{"compound": "gas-phase ion-pair formation e⁻ + iPrOH → CH3CH(CH2)OH⁺ (rearranged) + H⁻ + e⁻", "system": "parent molecule: isopropanol", "method": "CCSD(T)//ωB97X-D3(BJ)", "remark": "not checked against measurements", "thermodynamic threshold energy at 0 K [eV]": 9.44}
{"compound": "dissociative ionization of gaseous CI by electron impact to form C⁺ + I + 2 e⁻", "method": "CCSD(T)//ωB97X-D3(BJ)", "remark": "not checked against measurements", "thermodynamic threshold energy at 0 K [eV]": 13.84}